Task: estimate the r2SCAN+rVV10 result for TlCeSe2 (R-3m).
Answer: electrons per atom (filled shells, Tl 6s) 1.9, band centre from the valence band top (filled shells, Tl 6s) -5.14 eV, electrons per atom (filled shells, Tl 6p) 0.9, electrons per atom (filled shells, Ce 5d) 1.7, electrons per atom (filled shells, Ce 4f) 1.2 and band centre from the valence band top (filled shells, Ce 4f) -0.23 eV

Q: What does r²SCAN give for Cs2KGa9 (I-4m2)?
A: The electrons per atom (filled shells, Ga 4p) is 2.2 and the band centre from the valence band top (filled shells, Ga 4p) is -3.02 eV.

Task: estimate the r2SCAN+U result for SmFeGe2O7 (P2_1/c).
Answer: electrons per atom (filled shells, Ge 4p) 1.0, band centre from the valence band top (filled shells, Ge 4p) -4.10 eV, electrons per atom (filled shells, O 2p) 5.0 and band centre from the valence band top (filled shells, O 2p) -2.47 eV

Task: estimate the r2SCAN+rVV10 result for C15H15Hf (P6_3/m).
Answer: electrons per atom (filled shells, Hf 5d) 2.5, band centre from the valence band top (filled shells, Hf 5d) -2.60 eV, electrons per atom (filled shells, C 2p) 3.1, band centre from the valence band top (filled shells, C 2p) -6.42 eV, electrons per atom (filled shells, H 1s) 0.7 and band centre from the valence band top (filled shells, H 1s) -7.79 eV

Task: estimate the r2SCAN+rVV10 result for C12H16BrNO3 (P-1).
Answer: electrons per atom (filled shells, N 2p) 3.5, band centre from the valence band top (filled shells, N 2p) -5.36 eV, electrons per atom (filled shells, Br 4p) 5.1 and band centre from the valence band top (filled shells, Br 4p) -1.45 eV

Task: estimate the r2SCAN+rVV10 result for vacancy-ordered double perovskite Cs2HfBr6.
Answer: electrons per atom (filled shells, Cs 5p) 6.0, band centre from the valence band top (filled shells, Cs 5p) -6.49 eV, electrons per atom (filled shells, Hf 5d) 2.5, electrons per atom (filled shells, Br 4p) 5.5 and band centre from the valence band top (filled shells, Br 4p) -1.35 eV

Q: What does r2SCAN+rVV10 give for InTe2 (C2/m)?
A: The electrons per atom (filled shells, In 5s) is 1.2, the band centre from the Fermi level (filled shells, In 5s) is -6.07 eV, the electrons per atom (filled shells, In 5p) is 1.8, the electrons per atom (filled shells, Te 5s) is 1.8, the band centre from the Fermi level (filled shells, Te 5s) is -11.23 eV and the electrons per atom (filled shells, Te 5p) is 4.2.

Task: estimate the r²SCAN result for BaAg2Sn2 (I4/mmm).
Answer: electrons per atom (filled shells, Ba 5p) 6.0, band centre from the Fermi level (filled shells, Ba 5p) -13.73 eV, electrons per atom (filled shells, Ag 4d) 9.8, band centre from the Fermi level (filled shells, Ag 4d) -4.94 eV, electrons per atom (filled shells, Sn 5s) 1.7 and band centre from the Fermi level (filled shells, Sn 5s) -7.00 eV